DFT results

triclinic Na₂GeOsO₆ in P1, No. 1 / r2SCAN meta-GGA / volume per atom 12 A^3/atom
orthorhombic Pd₅PtAl₂ in Pbam, No. 55 / r2SCAN meta-GGA / volume per atom 15 A^3/atom
tetragonal Y₂AgGe₂ in P4/mbm, No. 127 / r2SCAN meta-GGA / volume per atom 22 A^3/atom
Zr3Ni5 in P4/mmm / r2SCAN meta-GGA / volume per atom 15 A^3/atom
tetragonal RbNa₂MoO₄ in I-42m, No. 121 / r2SCAN+U / volume per atom 17 A^3/atom
tetragonal BaPd₂O₄ in I4₁/a, No. 88 / r2SCAN meta-GGA / volume per atom 15 A^3/atom
tetragonal Sc₃AuC in I4/mcm, No. 140 / r2SCAN meta-GGA / volume per atom 18 A^3/atom
AgRhS2 in P63/mmc / r2SCAN meta-GGA / volume per atom 19 A^3/atom
Cs3SbSe4 in Pnma / r2SCAN+rVV10 / volume per atom 39 A^3/atom
hexagonal PaRuP in P-6m2, No. 187 / r2SCAN meta-GGA / volume per atom 18 A^3/atom
monoclinic Na₃YSc₂Se₆ in C2/m, No. 12 / r2SCAN meta-GGA / volume per atom 24 A^3/atom
monoclinic Na₂NpSnO₆ in P2₁/c, No. 14 / r2SCAN meta-GGA / volume per atom 13 A^3/atom
triclinic C₂₀H₂₀F₆O₄PS₈ in P-1, No. 2 / r2SCAN+rVV10 / volume per atom 11 A^3/atom
monoclinic Pb(XeF₂)₃(AsF₆)₂ in C2/m, No. 12 / r2SCAN+rVV10 / volume per atom 16 A^3/atom
Cs2BeF4 in Pnma / r2SCAN meta-GGA / volume per atom 19 A^3/atom
Y2Pt4ZnGe3 in P-4m2 / r2SCAN meta-GGA / volume per atom 18 A^3/atom